Compound & Symmetry & System & Method & Remark & E_form [eV atom⁻¹] \\
\hline
WMoO6 (tungsten molybdenum oxide) & #6 & two-dimensional (2D) nanosheet, 1 layer & rev-vdW-DF2 & - & -2.1 \\
InGaSSe & R3m & sheet, 1 layer & rev-vdW-DF2 & - & -0.5 \\
Sr2ZrRuO6 (strontium zirconium ruthenium oxide) & #87 & - & GGA-PBEsol & - & -2.7 \\
Y2TaNbO8 (yttrium tantalum niobium oxide) & #3 & - & SevenNet-0+D3(BJ) (machine-learned potential) & - & -3.3 \\
MoGe2 & Pnma & - & GGA-PBE & doubtful: it includes the strain energy of another functional's geometry & -0.1 \\
TiSnSe4 (titanium tin selenide) & #11 & two-dimensional (2D) nanosheet, 1 layer & r2SCAN+rVV10 & doubtful: it includes the strain energy of another functional's geometry & -0.8 \\
Ge3Si & #156 & - & GGA-PBE & doubtful: it includes the strain energy of another functional's geometry & 0.0 \\
SnSb (tin antimonide) & #123 & - & PET-OMat-S (machine-learned potential) & - & 0.0 \\
YZnAsO & #129 & - & GGA-PBE & - & -1.8 \\
InGaAl2O6 (indium gallium aluminum oxide) & #8 & - & DFT-LDA & - & -2.7 \\
TaNbC2 (tantalum niobium carbide) & #187 & - & RPBE & doubtful: it includes the strain energy of another functional's geometry & -0.2 \\
CsPbBr2Cl & #123 & - & GGA-PBE & - & -1.4 \\
HfTi2Nb3N6 & Pmm2 & - & DFT-LDA & doubtful: it includes the strain energy of another functional's geometry & -1.7 \\
Al2NP & #160 & - & PBE+D3(BJ) & - & -0.7 \\
Ta3NbN4O4 & #8 & - & GGA-PBEsol & doubtful: it includes the strain energy of another functional's geometry & -1.9 \\
CdSn5O6 & Pm & sheet, 1 layer & MACE-MPA-0 (machine-learned potential) & doubtful: it includes the strain energy of another functional's geometry & -1.3 \\